Calculated properties

compound; symmetry; functional; volume [Å³ per atom]
CeMn4S8; R-3m; r2SCAN; 21.3
CuAuZn4; C2/m; r2SCAN; 14.0
Mg5Sn4Bi; P4/mmm; r2SCAN; 24.1
Sn5Sb4Se; I4/mmm; r²SCAN+rVV10; 28.0
LiNpSe2; R-3m; r2SCAN; 24.7
Ca6Sb2PS; P21/c; r²SCAN+rVV10; 29.5
V4W4Mo; I4/mmm; r2SCAN; 14.7
NiTeSe2; R-3m; r2SCAN; 22.6
Sr2LaIr; P3m1; r2SCAN; 41.0
Mg3Ni2Sn2; R-3m; r2SCAN; 17.7
Zr3Co2PtAl3; P-62m; r2SCAN; 16.5
Sr3Pt2; R-3; r2SCAN; 29.8